Simulation summary

LaGaH6 (R-3m) | WC | density of states within about 0.2 eV of the Fermi level 0.083 states/eV per atom
GaV2 (Cmcm) | DFT-HSE06 | density of states within about 0.2 eV of the Fermi level 0.506 states/eV per atom
FeHf2Ir3 (Cmmm), [001] axis strained uniaxially by +1.5% | PBEsol+SOC | density of states within about 0.2 eV of the Fermi level 0.818 states/eV per atom | largest spin moment on one atom 1.917 μB | largest orbital moment on one atom, in size 0.078 μB
Ru4Ni5 (I4/mmm) | DFT (LDA) | density of states within about 0.2 eV of the Fermi level 1.500 states/eV per atom
Bi4Hf5 (I4/m), biaxially strained by -0.8% in the (001) plane | DFT (LDA) | density of states within about 0.2 eV of the Fermi level 1.076 states/eV per atom
ordered Hg0.5Mg0.5Se (Pmmn) | LDA (VWN) | density of states within about 0.2 eV of the Fermi level 0.220 states/eV per atom
AgAl5CuPt (P4mm) | DFT-HSE06 | density of states within about 0.2 eV of the Fermi level 0.249 states/eV per atom
AlCNi2Ru (P4/mmm) | DFT-HSE06 | density of states within about 0.2 eV of the Fermi level 0.305 states/eV per atom | shear modulus (Hill average) 105.0 GPa | Young's modulus (Hill average) 275.4 GPa | elastic constant C11 369.0 GPa | elastic constant C12 190.3 GPa | elastic constant C13 127.6 GPa
CoCuPt4Ru2 (P4/mmm), biaxially strained by -1% in the (001) plane | rVV10 | density of states within about 0.2 eV of the Fermi level 1.112 states/eV per atom | spin polarisation near the Fermi level -15.23 % | largest spin moment on one atom 1.956 μB | magnetocrystalline anisotropy (positive for an easy axis) -0.113 meV/atom | magnetocrystalline anisotropy per volume (positive for an easy axis) -1.248 MJ/m³ | orbital moment of the most magnetic element 0.063 μB
InAl2C (P63/mmc), at 6 GPa | optB88-vdW | density of states within about 0.2 eV of the Fermi level 0.134 states/eV per atom
PuZn2 (Fd-3m) | DFT-PBEsol | density of states within about 0.2 eV of the Fermi level 1.766 states/eV per atom | spin polarisation near the Fermi level 70.38 % | shear modulus (Hill average) 36.04 GPa | Young's modulus (Hill average) 93.98 GPa | elastic constant C11 151.3 GPa | elastic constant C12 44.18 GPa
Li3S4Sb (I4/mmm), external pressure of 4.5 GPa | r2SCAN+D4 (remark: doubtful: the average over energy may be far from the value at the Fermi level itself, and can even change the other way) | density of states within about 0.2 eV of the Fermi level 0.434 states/eV per atom
Cd2SSn2Te3 (P4mm) | v2-sregTM | density of states within about 0.2 eV of the Fermi level 0.258 states/eV per atom
HfLu3N4Sc (Cm) | optPBE-vdW | density of states within about 0.2 eV of the Fermi level 0.317 states/eV per atom
Co2ZrSi2 (I4/mmm) | HSE12s | density of states within about 0.2 eV of the Fermi level 0.281 states/eV per atom
Mn3Ni2Pt2Ru3 (P4mm), lattice fixed to that of Mn3Fe3Pt2Ni2 | DFT-PBEsol | density of states within about 0.2 eV of the Fermi level 1.159 states/eV per atom | spin polarisation near the Fermi level -8.78 % | largest spin moment on one atom 3.300 μB